{"formula": "Fm-3m Cu(111) on R-3m Bi2Te2S(0001)", "xc": "r²SCAN+rVV10", "d_min (film–substrate) [Å]": 2.73, "interface dipole [eV]": 0.821}
{"formula": "cubic SrTiO3", "sg": "Pm-3m", "xc": "r²SCAN", "energy released on reaction with solid magnesium [eV per Mg atom]": 0.57, "relative mass increase Δm/m0 for the first Mg uptake step [%]": 5.0}
{"formula": "film of hexagonal Mg (0001) on cubic BP (111)A, lattice match 3", "xc": "r²SCAN+rVV10", "d_min (film–substrate) [Å]": 2.42}
{"formula": "Ti/CdTe (110)", "measured": "Ti on CdTe: Schottky barrier for holes 1.15 eV", "xc": "r²SCAN with HSE06 band edges", "remark": "this method failed a lab check: a barrier's change between two contacts on one III–V crystal; this method failed a lab check: a barrier's change between two nitrides or other such compounds on Si or Ge", "Schottky barrier to the conduction band [eV]": -0.151, "Schottky barrier to the valence band [eV]": 1.39}
{"formula": "film of antiferroelectric PbZrO3 (001) on tetragonal InGaP2 (100) [zincblende (110)]", "xc": "r²SCAN+rVV10", "work of separation W_sep [J/m^2]": 0.850, "d_min (film–substrate) [Å]": 2.23, "interface dipole [eV]": -1.48}
{"formula": "film of cubic ScPt (110) on tetragonal NiF2 (110)", "xc": "r²SCAN+rVV10", "d_min (film–substrate) [Å]": 2.10, "interface dipole [eV]": -1.94}
{"formula": "film of scheelite ZrGeO4 (001) on cubic SiC2N4 (100)", "xc": "r²SCAN+rVV10", "work of separation W_sep [J/m^2]": 1.05, "d_min (film–substrate) [Å]": 1.69, "interface dipole [eV]": -1.36}
{"formula": "cubic SrSe (100) on orthorhombic Zn2SnO4 (001) [spinel (100)]", "xc": "r²SCAN+rVV10 with HSE06 band edges", "hole barrier from the film into the substrate [eV]": 1.66, "electron barrier from the substrate into the film [eV]": 1.78}
{"formula": "Pnma PtSi(101) on P-6m2 InSe(0001)", "xc": "r²SCAN+rVV10", "remark": "this method failed a lab check: work of separation", "work of separation W_sep [J/m^2]": 0.432}
{"formula": "W(110) on HfO2(100) (polar orthorhombic hafnia structure)", "xc": "r²SCAN+rVV10 with HSE06 band edges", "Schottky barrier to the conduction band [eV]": 1.87}
{"formula": "α-CaF2 (111) with a body-centered cubic Ta (100) overlayer, lattice match 2", "xc": "r²SCAN+rVV10 with HSE06 band edges", "remark": "this method failed a lab check: a barrier's change between two metals on one substrate", "Schottky barrier to the conduction band [eV]": 1.82, "Schottky barrier to the valence band [eV]": 7.67}
{"formula": "Mg3Sn2O7", "sg": "Cmc21", "xc": "HSE06", "calculated band gap [eV]": 4.2}